First-principles data

Q: What does r2SCAN give for chalcopyrite CdSnP2 (I-42d)?
A: The computed Kane energy of the transition across the least direct gap is 3.88 eV.

Q: What does Boltzmann equation in r2SCAN give for Hf$_{3}$O$_{8}$Sn (P1) (temperature: 300)?
A: The mean lattice thermal conductivity at 300 K by the Boltzmann equation in r2SCAN is 6.88 W/(m K), the lattice thermal conductivity in r2SCAN at 300 K in the worst direction is 5.84 W/(m K), the ratio of the best direction's lattice thermal conductivity to the worst's at 300 K by the Boltzmann equation in r2SCAN is 1.31, the mean width of the phonons, as a share of their frequency, at 300 K by the Boltzmann equation in r2SCAN is 1.72 % and the share of the lattice thermal conductivity that is tunnelling between modes at 300 K by the Boltzmann equation in r2SCAN is 4.71 %.

Q: What does r2SCANh give for B-Nb$_{2}$O$_{5}$ (C2/c)?
A: The static dielectric constant is 34.
Measurements on Nb2O5 (amorphous) find a static permittivity of 41.4 (ac value).

Q: What does PBEsol, with the gap widened to HSE06's give for Mg$_{2}$P$_{2}$Zn (P3m1)?
A: The electronic permittivity with the gap widened to HSE06's is 9.8 and the static permittivity with the gap widened to HSE06's is 25.6.

Q: What does r2SCAN+U give for CaFeLaMoO$_{6}$ (Pc) (remark: without LO-TO splitting)?
A: The highest zone-center phonon frequency is 710 cm-1.

Q: What does r2SCAN+U give for CoO$_{5}$RuSr (C2/c)?
A: The volume is 13 Å³/atom.

Task: estimate the HSE06 result for Ba2In2Se5 (Pbca).
Answer: computed band gap 2.4 eV

Q: What does r2SCAN give for Na$_{5}$O$_{5}$Ta (C2/c)?
A: The shear modulus is 32 GPa and the Young's modulus is 82 GPa.

Q: What does G0W0@r2SCAN give for CsCl-type IrZr?
A: The lifetime of electrons at 2 eV by G0W0 is 3.9 fs, the inelastic mean free path of electrons at 2 eV by G0W0 is 2.3 nm, the inelastic mean free path of electrons at 5 eV by G0W0 is 0.8 nm, the lifetime of holes at 2 eV by G0W0 is 6.6 fs and the inelastic mean free path of holes at 2 eV by G0W0 is 4.2 nm.

Task: estimate the r2SCAN+rVV10 result for the (10$\bar{1}$4) face of ilmenite-type MgO$_{3}$Sn.
Answer: surface energy 1.5 J/m2

Task: estimate the r2SCAN result for LaPtI (P-3m1).
Answer: volume 34 Å³/atom

Q: What does r2SCAN give for the (11-20) surface of MnSe (P63mc)?
A: The surface energy is 0.5 J/m2.

Task: estimate the Meep, on r2SCAN result for Sr7In3N2 (Cmmm).
Answer: wire-grid extinction ratio at 193 nm 1.5 dB and wire-grid transmittance at 193 nm 14 %

Task: estimate the HSE06 result for HfLa$_{2}$O$_{5}$ (Pnma).
Answer: computed least direct gap 5.32 eV, computed band gap with spin-orbit coupling 5.31 eV, density 7.19 g/cm³ and energy above competing phases 27 meV/atom

Q: What does r2SCAN give for 2H-AlCuO$_{2}$ (P6$_{3}$/mmc)?
A: The lattice thermal conductivity along a at 300 K by the Boltzmann equation in r2SCAN is 55.53 W/(m K), the lattice thermal conductivity along b at 300 K by the Boltzmann equation in r2SCAN is 55.53 W/(m K), the lattice thermal conductivity along c at 300 K by the Boltzmann equation in r2SCAN is 80.00 W/(m K), the free path beyond which half of the heat is carried at 300 K by the Boltzmann equation in r2SCAN is 75.0 nm, the mean lattice thermal conductivity with one isotope of each element at 300 K by the Boltzmann equation in r2SCAN is 64.66 W/(m K) and the share of the heat-carrying phonons' scattering that is by four-phonon collisions at 300 K by the Boltzmann equation in r2SCAN is 7.0 %.
When AlCuO2 (delafossite, R-3m) is measured, the thermal conductivity is 3.5 W/(m K) (298 K).

Task: estimate the r2SCAN result for Ce$_{2}$CoSi$_{2}$ (C2/m).
Answer: computed band gap 0.0 eV

Q: What does r2SCAN give for In$_{2}$TiZr$_{9}$ (Pmmm)?
A: The density is 6.77 g/cm³, the energy above competing phases is 42 meV/atom, the cohesive energy is 5.21 eV/atom and the states at Fermi level is 0.99 per eV per atom.

Task: estimate the r2SCAN result for GeSiTb$_{2}$ (Amm2) (remark: 4f moments left out).
Answer: net magnetic moment 0.0 μB/atom

Task: estimate the r2SCAN+rVV10 result for Ca$_{4}$N$_{4}$Zr (P$\bar{1}$).
Answer: shear modulus 43 GPa and Young's modulus 113 GPa

Task: estimate the r2SCAN result for Hf$_{3}$Si$_{3}$Zn (C2/m).
Answer: formation energy -0.7 eV/atom

Task: estimate the r2SCAN+U+rVV10, with HSE06's ε∞ result for LuO$_{4}$W (P2/c).
Answer: static dielectric constant 17

Task: estimate the r2SCAN result for the (021) face of Ge$_{5}$Pd$_{3}$Pr$_{2}$ (Ibam).
Answer: work function 4.1 eV

Q: What does r2SCAN give for Lu2TeO6 (P42/mnm)?
A: The electronic permittivity by r2SCAN is 3.84.

Q: What does r2SCAN give for As$_{2}$C$_{3}$Ti$_{5}$ (R$\bar{3}$m)?
A: The volume is 13 Å³/atom.